## Pt₆HfSb (space group P4/mmm, No. 123)
r2SCAN meta-GGA results
formation energy from the elements: -0.64 eV atom⁻¹

## Al₂Sr₂Si (space group C2/m, No. 12)
r2SCAN meta-GGA results
unscreened plasma frequency: 2.56 eV
root-mean-square Fermi velocity: 5.15 ×10⁵ m/s
electrical resistivity times electron MFP: 39.9 ×10⁻¹⁶ Ω m²
ωp,min: 1.04 eV
maximum plasma energy ħω_p: 3.79 eV
electrical resistivity times electron mean free path (ρ·λ) for transport along the best axis: 19.0 ×10⁻¹⁶ Ω m²

## PuIF (space group P4/nmm, No. 129)
r²SCAN+rVV10 results
calculated energy gap including spin-orbit interaction: 0.00 eV

## ScVP₂O₈ (space group C2/m, No. 12)
r²SCAN+U results
E above hull: 31 meV/atom
crystal density: 3.51 g cm⁻³

## Y₈GeSb₅ (space group I4̄, No. 82)
r²SCAN+rVV10 results
resistivity–mean free path product along the worst axis: 47.1 ×10⁻¹⁶ Ω m²
transport spin polarization: 75 %

## Li₂RbSeCl (space group I4mm, No. 107)
r²SCAN+rVV10 results
E above hull: 62 meV/atom
E_coh: 3.32 eV atom⁻¹
crystal density: 3.02 g cm⁻³

## CuZn5 (space group P-62m)
r2SCAN meta-GGA results
volume-normalized absorption cross section of a small nanosphere in water (400–700 nm): 6.6 μm²/μm³
volume-normalized absorption cross section of a small nanosphere in water (700–1350 nm): 5.1 μm²/μm³

## MoBaF₅ (space group C2/c, No. 15)
r²SCAN+U results
effective mass of electrons: 1.20 m_e